[a mean-field microkinetic model on rev-vdW-DF2 (worse than guessing on published processes)] Co growth on Co(0001) by thermal ALD, half-cycle A: CoCl₂, half-cycle B: SiH(CH₃)₃, doses: 10 Pa for 2 s then 100 Pa for 10 s, with 5 s purges (remark: this model missed its lab check; growth may be false or begin too cold, as the functionals may put it too far downhill; saturation is unsure, as dense layers rebuild the surface; no growth of Co, with solid C favoured; not yet steady; growth may be false, as a reactant would probably just condense): net Co atom uptake per ALD cycle at 100 °C = 0.00 atoms/nm²